- In-site-doped InN (P63mc, [Si]/([Si]+[In]) = 6.25%, N_Si = 2.0×10²¹ cm⁻³), periodic array of neutral dopants, at the undoped r2SCAN lattice, no spin-orbit coupling: LAK on r²SCAN geometries (remark: the same calculation in HSE06 missed its lab check) optical effective mass along the c axis (undoped host, rigid bands, same electron concentration) 0.532 m₀, rigid-band optical mass m*$_{opt}$ perpendicular to c of the undoped crystal at matched electron density 0.569 m₀
- Zn2SnO4 (P4122) with Al on 12.5% of the Zn sites (3.1×10²¹ cm⁻³), periodic array of neutral dopants, site beside 6 O, at the undoped r2SCAN lattice, no spin-orbit coupling: r2SCAN meta-GGA (remark: the same calculation in HSE06 missed its lab check) optical effective mass along the c axis (undoped host, rigid bands, same electron concentration) 0.580 m₀, rigid-band optical mass m*$_{opt}$ perpendicular to c of the undoped crystal at matched electron density 0.596 m₀
- C-substituted GaAlAs$_{2}$ (P-4m2, 6.25% of the As sublattice, dopant concentration 1.4×10²¹ cm⁻³), ordered alloy, periodic array of neutral dopants, at the undoped r2SCAN lattice, no spin-orbit coupling: LAK on r²SCAN geometries (remark: the same calculation in HSE06 missed its lab check) c-axis optical mass m*$_{opt}$ (undoped host, rigid bands, same hole concentration) 0.527 m₀, m$_{opt}$,⊥c of the pristine host under rigid-band hole doping to the same carrier concentration 0.525 m₀
- ZnO (P63mc) with Ta on 1.39% of the Zn sites (5.9×10²⁰ cm⁻³), periodic array of neutral dopants, at the undoped r2SCAN lattice, site symmetry 3m, no spin-orbit coupling: TASK on r²SCAN geometries (remark: the same calculation in HSE06 missed its lab check; another form is close in energy, and other methods may prefer it) optical effective mass along the c axis (undoped host, rigid bands, same electron concentration) 0.386 m₀, rigid-band optical mass m*$_{opt}$ perpendicular to c of the undoped crystal at matched electron density 0.404 m₀
- Te-site-doped 2H-MoTe$_{2}$ (P63/mmc) with an atomic ratio As/(Te + As) of 1.56% (4.1×10²⁰ cm⁻³), bulk layered crystal, periodic array of neutral dopants, at the undoped r2SCAN+rVV10 lattice, no spin-orbit coupling: TASK on r²SCAN+rVV10 geometries (remark: the same calculation in HSE06 missed its lab check) c-axis optical mass m*$_{opt}$ (undoped host, rigid bands, same hole concentration) 1.79 m₀, m$_{opt}$,⊥c of the pristine host under rigid-band hole doping to the same carrier concentration 0.926 m₀
- Zn-substituted GaAlAs$_{2}$ (P-4m2, 12.5% of the Ga sublattice, dopant concentration 1.4×10²¹ cm⁻³), ordered alloy, periodic array of neutral dopants, at the undoped r2SCAN lattice, no spin-orbit coupling: TASK on r²SCAN geometries (remark: the same calculation in HSE06 missed its lab check) c-axis optical mass m*$_{opt}$ (undoped host, rigid bands, same hole concentration) 0.503 m₀, m$_{opt}$,⊥c of the pristine host under rigid-band hole doping to the same carrier concentration 0.503 m₀
- anatase-phase TiO$_{2}$ (space group I41/amd) with 3.12% of the O atoms replaced by F (1.8×10²¹ cm⁻³), periodic array of neutral dopants, at the undoped r2SCAN lattice, no spin-orbit coupling: r2SCAN meta-GGA (remark: the same calculation in HSE06 missed its lab check) optical effective mass along the c axis (undoped host, rigid bands, same electron concentration) 13.7 m₀, rigid-band optical mass m*$_{opt}$ perpendicular to c of the undoped crystal at matched electron density 0.760 m₀
- Zn2SnO4 (P4122) with Ta on 25% of the Sn sites (3.1×10²¹ cm⁻³), periodic array of neutral dopants, at the undoped r2SCAN lattice, no spin-orbit coupling: r2SCAN meta-GGA (remark: the same calculation in HSE06 missed its lab check) optical effective mass along the c axis (undoped host, rigid bands, same electron concentration) 0.580 m₀, rigid-band optical mass m*$_{opt}$ perpendicular to c of the undoped crystal at matched electron density 0.596 m₀
- Zn$_{2}$SnO$_{4}$ (P$_{4122}$), with 6.25% of O replaced by F (3.1 × 10^21 cm^-3), periodic array of neutral dopants, site beside 3 Zn and 1 Sn, at the undoped r2SCAN lattice, site symmetry 1, no spin-orbit coupling: LAK on r²SCAN geometries (remark: the same calculation in HSE06 missed its lab check; another form is close in energy, and other methods may prefer it) optical effective mass along the c axis (undoped host, rigid bands, same electron concentration) 0.566 m₀, rigid-band optical mass m*$_{opt}$ perpendicular to c of the undoped crystal at matched electron density 0.579 m₀
- 2H-WSe$_{2}$:Cl (P63/mmc, 6.25% Se-site substitution, [Cl] = 2.0×10²¹ cm⁻³), bulk layered crystal, periodic array of neutral dopants, at the undoped r2SCAN+rVV10 lattice, no spin-orbit coupling: HSE06 on r²SCAN+rVV10 geometries (remark: this method missed its lab check) optical effective mass along the c axis (undoped host, rigid bands, same electron concentration) 0.566 m₀, rigid-band optical mass m*$_{opt}$ perpendicular to c of the undoped crystal at matched electron density 0.591 m₀
- GaAlAs2 (P-4m2) with Si on 3.12% of the Al sites (3.4×10²⁰ cm⁻³), ordered alloy, periodic array of neutral dopants, at the undoped r2SCAN lattice, no spin-orbit coupling: r2SCAN meta-GGA (remark: the same calculation in HSE06 missed its lab check) optical effective mass along the c axis (undoped host, rigid bands, same electron concentration) 0.337 m₀, rigid-band optical mass m*$_{opt}$ perpendicular to c of the undoped crystal at matched electron density 0.254 m₀
- ZnO (P63mc) with Sc on 1.39% of the Zn sites (5.9×10²⁰ cm⁻³), periodic array of neutral dopants, at the undoped r2SCAN lattice, no spin-orbit coupling: TASK on r²SCAN geometries (remark: the same calculation in HSE06 missed its lab check) optical effective mass along the c axis (undoped host, rigid bands, same electron concentration) 0.386 m₀, rigid-band optical mass m*$_{opt}$ perpendicular to c of the undoped crystal at matched electron density 0.404 m₀